Compound, Symmetry, Theory, Result
CmAtO5, #15, DFT-r2SCAN, total magnetic moment 0.00 μB per formula unit
CmTiO3, #62, r²SCAN+U, total magnetic moment 6 μB per formula unit; net magnetization 1.15 T
CaCuCmO3Cl, P4/nmm, r²SCAN+U, total magnetic moment 0.00 μB per formula unit
Na3CmF8, #139, DFT-r2SCAN, total magnetic moment 5 μB per formula unit; net magnetization 0.37 T; spin polarisation at the Fermi level 100 %
La3Mn4CmO12, #6, r²SCAN+U, total magnetic moment 9 μB per formula unit; net magnetization 0.43 T; spin polarisation at the Fermi level 100 %
Rb2Cu4Cm4S9, #12, DFT-r2SCAN, total magnetic moment 0.00 μB per formula unit
Cm4BCl5, #12, r²SCAN+rVV10, total magnetic moment 0.00 μB per formula unit
Cm3NbO7, #63, DFT-r2SCAN, total magnetic moment 0.00 μB per formula unit
NaCmCl4, P-1, r²SCAN+rVV10, total magnetic moment 0.00 μB per formula unit
CmSbS, #129, DFT-r2SCAN, total magnetic moment 0.00 μB per formula unit
K3CmO3, #74, DFT-r2SCAN, total magnetic moment 0.00 μB per formula unit
Ba2YbCmO6, Fm-3m, DFT-r2SCAN, total magnetic moment 4 μB per formula unit; net magnetization 0.29 T
Cu3Fe4CmO12, Im-3, r²SCAN+U, total magnetic moment 0.00 μB per formula unit
NiCm2SnO6, #14, r²SCAN+U, total magnetic moment 0.00 μB per formula unit
Cm2Br5, P21/m, r²SCAN+rVV10, total magnetic moment 0.00 μB per formula unit
Cm(BF4)3, #176, DFT-r2SCAN, total magnetic moment 7 μB per formula unit; net magnetization 0.40 T
Cm3Si6N11, #100, DFT-r2SCAN, total magnetic moment 7 μB per formula unit; net magnetization 0.33 T
Cs2NaCmAt6, #225, r²SCAN+rVV10, total magnetic moment 0.00 μB per formula unit
CmSiO4, I41/amd, DFT-r2SCAN, total magnetic moment 6 μB per formula unit; net magnetization 0.91 T; spin polarisation at the Fermi level 100 %
CaGa3CmO7, #4, DFT-r2SCAN, total magnetic moment 0.00 μB per formula unit
Cm2RuH6, Fm-3m, DFT-r2SCAN, total magnetic moment 14.97 μB per formula unit; net magnetization 1.83 T; spin polarisation at the Fermi level 10 %
Ba2Cu2CmNbO8, #123, DFT-r2SCAN, total magnetic moment 0.00 μB per formula unit
Sr4CmTi5O15, #12, r²SCAN+U, total magnetic moment 6.07 μB per formula unit; net magnetization 0.24 T; spin polarisation at the Fermi level -62 %
Cm3Ta2N6, I4/mmm, DFT-r2SCAN, total magnetic moment 0.00 μB per formula unit
NaCmSe2, R-3m, r²SCAN+rVV10, total magnetic moment 0.00 μB per formula unit
Cm5Tc2O12, #12, DFT-r2SCAN, total magnetic moment 0.00 μB per formula unit
Cm2Zr2O7, #227, DFT-r2SCAN, total magnetic moment 0.00 μB per formula unit
Rb3CmO4, #13, DFT-r2SCAN, total magnetic moment 5 μB per formula unit; net magnetization 0.36 T
K3Cm(PO4)2, #11, DFT-r2SCAN, total magnetic moment 0.00 μB per formula unit
K2CmCl5, Pnma, r²SCAN+rVV10, total magnetic moment 0.00 μB per formula unit